Q: What does HSE06 hybrid DFT give for a pair made of a N monovacancy and a Hf-for-Si substitution in beta-Si3N4 (charge 0, spin 1/2, on the N site with 3 Si at a mean 1.73 Å, about Cs symmetry, nucleus: Si with 3 N at 1.72 to 1.79 Å, 2.66 Å from the atom with the most spin) (remark: the isotropic part lacks core polarization)?
A: The ²⁹Si HFC Axx (principal value of smallest magnitude) is -289 MHz, the intermediate-magnitude principal value of the ²⁹Si hyperfine tensor is -292 MHz and the silicon-29 hyperfine interaction along the principal axis of strongest coupling is -366 MHz.

Q: What does HSE06 hybrid DFT give for a pair made of a S-for-C substitution and a B-for-C substitution in 4H-SiC (4H polytype, charge 0, spin 1/2, on the hexagonal site of C and the quasi-cubic site of C, about C1 symmetry, nucleus: Si with 4 C at 1.88 to 1.90 Å, 2.73 Å from the atom with the most spin) (remark: probably depends on the cell's size; the isotropic part lacks core polarization)?
A: The ²⁹Si HFC Axx (principal value of smallest magnitude) is 0.41 MHz, the intermediate-magnitude principal value of the ²⁹Si hyperfine tensor is 7.12 MHz and the silicon-29 hyperfine interaction along the principal axis of strongest coupling is 7.53 MHz.